Simulation summary

We ran ωB97M-V/SMD//B3LYP-D4 on the aqueous-phase F⁻ attack that cleaves the Si–N bond of the SiN_x model cluster Si(NH₂)(OH)₂-N(SiH₃)₂ (explicit solvation by 3 further H2O, 1 mol dm⁻³ etchant, by an associative mechanism) (remark: this method missed its lab check) and found that its E_el(reactant complex) − E_el(separated reactants) is -64.3 kJ mol⁻¹, its E_el(TS1, Si-F formation) − E_el(separated reactants) is -36.5 kJ mol⁻¹, its relative electronic energy of the adduct intermediate (separated reactants set to zero) is -58.2 kJ mol⁻¹, its electronic energy of TS2 (Si-N bond cleavage) relative to the separated reactants is -3.4 kJ mol⁻¹ and its relative electronic energy of the product complex (separated reactants set to zero) is -79.7 kJ mol⁻¹.
We ran r²SCAN + a Boltzmann size-effect model on NiSi [#59] ((101)-oriented top face, current direction [010], single-crystalline, specularity p = 0, a axis shorter than b) (remark: not checked against measurements; its bulk resistivity comes from a calculation that missed its lab check) and found that its resistivity of a 5 nm wide square wire at 295 K is 42.1 micro-ohm cm, its resistivity of a 10 nm wide square wire at 295 K is 26.3 micro-ohm cm and its resistivity of a 20 nm wide square wire at 295 K is 18.2 micro-ohm cm.
We ran HSE06 on a vacancy of Ge in α-quartz GeO2 [P3121] (charge -1, spin 1/2, about C1 symmetry, nucleus: Ge with 4 O at 1.73 to 1.74 Å, 4.42 Å from the atom with the most spin) (remark: this charge is never the stable one) and found that its integrated spin magnetization in the atom's Voronoi volume is -0.001 electrons.
We ran PBEsol on monoclinic (P21/c) HfO2 with Pr on 6.25% of the cation sites and compensating vacancies on 1.56% of the O sites (stress-free, one quasi-random Hf30Pr2O63 cell) (remark: not checked against measurements) and found that its average ion-clamped dielectric constant ε_∞ is 4.93.
When an Al–Cr defect pair (Al_Si–Crᵢ) in Si (charge 0, spin 5/2, about C3v symmetry, nucleus: Cr with 9 Si at 2.50 to 2.77 Å and 1 Al at 2.51 Å, part of the defect and with the most spin) is calculated with r²SCAN on HSE06 geometries, the integrated spin magnetization in the atom's Voronoi volume is 3.735 electrons.
We ran r²SCAN-D4/SMD//B3LYP-D4 on the aqueous reaction Br2 + Ga(OH)2(SbH2)(H2O) → SbH2Br + GaBr(OH)2(H2O) (undissociated molecules at 1 mol/L in pure water, no explicit solvent) (remark: checked against only a few measurements) and found that its ΔG_rxn at 25 °C is -260.2 kJ mol⁻¹.
We ran HSE06 on r²SCAN geometries on a Zn atom (neighbours O at 1.90, 2.00, 2.02 and 2.11 Å; H at 1.78 Å; nearest metal Ga at 2.83 Å; 1.78 Å from the defect) at interstitial H (charge 0; as H on metal; nearest metals Zn at 1.8 Å, Zn at 1.8 Å, Zn at 2.5 Å, Zn at 2.6 Å and Ga at 2.8 Å) in amorphous InGaZnO₄ with a low mass density of 5.53 g cm⁻³ (remark: a learned potential made the glass; the structure isn't a minimum in HSE06; this form is never the stable one in HSE06) and found that its s-channel spin population in the atom's projector augmented-wave sphere is -0.013 electrons, its l = 1 projected spin population in the atom's PAW augmentation sphere is -0.003 electrons and its spin-up minus spin-down d occupation in the atom's PAW sphere is 0.071 electrons.
When an O atom (neighbours Zn at 2.01 Å (which has 4 O), In at 2.16 Å (6 O), In at 2.17 Å (7 O), In at 2.44 Å (6 O)) in amorphous 4:1:1 indium-gallium-zinc oxide (quenched, defect-free, sample ID 4, 1 eV broadening applied, energy calibrant: measured ZnO peak) is calculated with LAK with a full core hole on r²SCAN geometries (remark: not checked against measurements; a learned potential made the glass), the O K-edge absorption cross section at the 1st of 3 peaks is 1.15 Mb, the O K-edge XAS peak cross-section (peak 2 of 3) is 0.73 Mb and the photoabsorption cross-section σ at the 3rd of 3 O K-edge peaks is 0.46 Mb.
When an In atom (bonded to 5 O at 2.10 to 2.27 Å) in amorphous 1:1:4 indium-gallium-zinc oxide (undefected host, quenched structure no. 3) is calculated with r²SCAN (remark: such values missed their lab check, which had only other elements; a learned potential made the glass), the ¹¹⁵In quadrupolar coupling constant C_Q is -105 MHz and the asymmetry parameter of the nuclear quadrupole interaction is 0.79.
We ran RPBE//PBE0-D3(BJ) on the gas-phase reaction SiH2Cl2 → SiH2Cl + Cl (remark: not checked against measurements) and found that its reaction enthalpy at 298 K is 422.7 kJ mol⁻¹.
We ran r²SCAN on a Mg dopant on a Ga site (Mg_Ga) in GaP (in the q = -1 charge state) and found that its distance of the magnesium atom from its nominal lattice position is 0.00 Å.
We ran r²SCAN on HSE06 geometries on a Cr dopant on a Hf site (Cr_Hf) in baddeleyite-type HfO₂ (charge -2, spin 2, about C1 symmetry, nucleus: O with 3 Hf at 2.05 to 2.13 Å, 3.31 Å from the atom with the most spin) (remark: in a test radical the isotropic part was over 25% off the all-electron value) and found that its isotropic part of the ¹⁷O hyperfine tensor is -1.71 MHz and its ¹⁷O anisotropic hfi parameter (A∥ − a)/2 is -0.60 MHz.
We ran PBEsol ΔSCF on r²SCAN+rVV10 geometries on a surface Ir atom (bonded to 9 Ir, and to Cl of the adsorbate; 1.2 Å below the adsorbate-free surface's top heavy atom; one of 3 alike) beside reacted Si2Cl6 (split into Cl2Si (on Ir and O), Cl3OSi (with O from the slab, on Ir) and Cl (on Ir)) on Ir(111)-(2×2) with 0.25 ML of O in fcc sites (0.98 nm⁻² coverage) (remark: its lab check passed, but had no case like this; other products may be lower) and found that its E_B(Ir 4f7/2) (E_F = 0, calibrated to one experimental line) is 60.51 eV and its Ir 4f7/2 binding energy shift relative to the substrate peak is -0.30 eV.
When the 180° DW on (100) in o-ZrO₂ (Pca21) (with the tetragonal pattern reversed and the polar layers in register, strained across the polar axis by 0% along a and -3% along b) is calculated with HSE06 on r²SCAN+rVV10 geometries (remark: not checked against measurements), the γ_DW is 197.6 mJ/m² and the E_b for moving the whole wall by one step via oxygen crossing the cation plane is 36.6 mJ/m².
We ran ωB97M-V//ωB97X-D3(BJ) on the gas-phase dissociation SiF3(OSiMe3) → SiF2(OSiMe3) + F (remark: not checked against measurements) and found that its bond dissociation energy at 0 K is 7.09 eV.
When an isolated system of one neutral sulfur atom and one neutral strontium atom (b = 0 trajectory on the lowest electronic state found, as a function of relative translational energy) is calculated with scalar-relativistic MP2 (remark: not checked against measurements), the r_min(E = 1 eV) is 1.874 Å, the r_min(E = 3 eV) is 1.793 Å, the r_min(E = 10 eV) is 1.614 Å, the r_min(E = 30 eV) is 1.346 Å, the r_min(E = 100 eV) is 1.054 Å and the r_min(E = 300 eV) is 0.781 Å.
When the reaction HI* + O* → OH* + I* on W(110) is calculated with harmonic transition-state theory on RPBE//rev-vdW-DF2, the log₁₀(k_1/s⁻¹), forward step, per site with θ = 1 for each adsorbed reactant, T = 200 °C is 10.2, the log₁₀(k_1/s⁻¹), forward step, per site with θ = 1 for each adsorbed reactant, T = 300 °C is 10.6, the log₁₀(k_1/s⁻¹), forward step, per site with θ = 1 for each adsorbed reactant, T = 400 °C is 10.9 and the log10 k_b (s⁻¹ per site, unit coverages) at 300 °C is 2.8.
When gaseous HOCl (name: hypochlorous acid) is calculated with ωB97M-V without VV10//ωB97X-D3(BJ), the permanent dipole moment (PDM) is 1.54 D.
We ran r²SCAN-D4/SMD//B3LYP-D4 with no outer waters on the aqueous complexation reaction [Ni(H₂O)₆]2+ + C₂H₃N = [Ni(C₂H₃N)(H₂O)₅]2+ + H₂O (ligand, in any protonation state: acetonitrile) (remark: the same calculation in ωB97M-V/SMD missed its lab check; the method's mean absolute error on like measurements is 8.8 log units) and found that its log10 of the stability constant at 25 °C is 0.9.
When the bimolecular gas-phase addition step H₂ + RuO₄ → RuO₂(OH)₂ is calculated with transition-state theory with Eckart tunneling on PBE0-D3(BJ)//ωB97X-D3(BJ) (remark: not checked against measurements; may be far slower at low pressure), the log₁₀[k_∞(100 °C)/(cm³ molec⁻¹ s⁻¹)] is -18.1, the log₁₀[k_∞(200 °C)/(cm³ molec⁻¹ s⁻¹)] is -16.8, the log₁₀[k_∞(300 °C)/(cm³ molec⁻¹ s⁻¹)] is -15.9 and the log₁₀[k_∞(400 °C)/(cm³ molec⁻¹ s⁻¹)] is -15.2.
We ran ωB97M-V/SMD//B3LYP-D4 on the aqueous cleavage of the Ge-N bond of Ge(OH)3-NHGeH3 (a cluster model of germanium oxynitride) by acid hydrolysis with H3O⁺ (explicit solvation by 3 further H2O, 1 mol dm⁻³ etchant, by an associative mechanism) (remark: this method missed its lab check) and found that its ΔG of the reactant complex vs. separated reactants (25 °C) is -9.2 kJ mol⁻¹, its G(TS1) − G(separated reactants) for Ge–O formation at 25 °C is -0.2 kJ mol⁻¹, its free-energy difference at 25 °C (first intermediate, an adduct, minus separated reactants) is -15.0 kJ mol⁻¹, its second-intermediate free energy referenced to the free reactants (adduct, 25 °C) is 8.8 kJ mol⁻¹, its G_rel of TS3 (breaking Ge···N bond, 2 H transfers, zero at separated reactants, 25 °C) is 33.1 kJ mol⁻¹ and its Gibbs free energy change from the separated reactants to the product complex at 25 °C is -41.6 kJ mol⁻¹.
When dissociative electron attachment to gas-phase TaF₅(PH₃) giving TaF₄(PH₃)⁻ (a weakly bound complex of fragments) + F is calculated with r²SCAN-D4//ωB97X-D3(BJ) (remark: not checked against measurements), the thermodynamic threshold (T = 0 K) is 4.85 eV.
We ran RPBE on r²SCAN+rVV10 geometries on one Ag atom on free-standing monolayer 1H-MoS2 with a 21.8° tilt boundary of pentagons and heptagons, with S-S bonds (remark: not checked against measurements; the path didn't fully converge; assumes that the spin changes freely) and found that its E_b for penetration through the sheet, from the landing site is 1.44 eV.
When the gas-phase reaction CaEt2 → CaEt + Et is calculated with PBE0-D3(BJ), the r(Ca-C), leaving ligand, reactant geometry is 2.344 Å, the summed Wiberg-Mayer bond order to the departing ligand is 0.42, the relaxed bond stiffness (inverse compliance) of the bond being cleaved is 116 N/m, the Bader charge of the leaving ligand in the reactant is -0.74 e and the electronic dissociation energy to unrelaxed fragments is 216 kJ mol⁻¹.